LAK + Landauer transport gives the Σ33 (225)[1-10] symmetric tilt grain boundary in CsCl-type NiAl (remark: the same calculation in r2SCAN missed its lab check on pure metals' clean boundaries; a lower structure may exist; may depend on the cell's size) a specific resistance (resistance × area) of 0.498 fΩ m², a mean electron reflection probability of 33.9 % and a G/A (Landauer) of 0.6799 ×10¹⁵ S/m².
PBEsol + Landauer transport gives the Σ65 (810)[001] symmetric tilt grain boundary in fcc Ir (remark: the same calculation in r2SCAN missed its lab check) a specific resistance (resistance × area) of 0.409 fΩ m², a mean electron reflection probability of 45.6 % and a G/A (Landauer) of 1.114 ×10¹⁵ S/m².
r²SCAN + Landauer transport predicts that the bcc Mo(110)/S/bcc Mo(110) junction with 7.1 S atoms per nm² (listed in order from bottom to top, close-packed rows aligned in plane) (remark: this method missed its lab check on sharp joins of pure metals; an idealized interface) has a specific resistance (resistance × area) of 0.923 fΩ m², a mean electron reflection probability of 51.7 % and a G/A (Landauer) of 0.5596 ×10¹⁵ S/m².
PBEsol+SOC + Landauer transport predicts that the Σ59 (553)[1-10] symmetric tilt grain boundary in bcc W (remark: the same calculation in r2SCAN missed its lab check) has a specific resistance (resistance × area) of 1.72 fΩ m², a mean electron reflection probability of 57.4 % and a G/A (Landauer) of 0.3340 ×10¹⁵ S/m².
r²SCAN + Landauer transport gives the Σ33 (118)[1-10] symmetric tilt grain boundary in bcc Ta (remark: this method missed its lab check) a specific resistance (resistance × area) of 0.626 fΩ m², a mean electron reflection probability of 52.5 % and a G/A (Landauer) of 0.8395 ×10¹⁵ S/m².
r²SCAN + Landauer transport predicts that the Σ13(320)[001] symmetric tilt GB in fcc Cu (remark: this method missed its lab check) has a specific resistance (resistance × area) of 0.118 fΩ m², a mean electron reflection probability of 12.1 % and a G/A (Landauer) of 1.024 ×10¹⁵ S/m².
PBEsol + Landauer transport predicts that the Σ11 (441)/(-2-25)[1-10] asymmetric tilt grain boundary in CsCl-type RuAl (remark: the same calculation in r2SCAN missed its lab check on pure metals' clean boundaries) has a specific resistance (resistance × area) of 1.24 fΩ m², a mean reflection coefficient for electrons arriving from the (441) grain of 63.1 %, a mean reflection coefficient for electrons arriving from the (-2-25) grain of 62.6 % and a G/A (Landauer) of 0.5068 ×10¹⁵ S/m².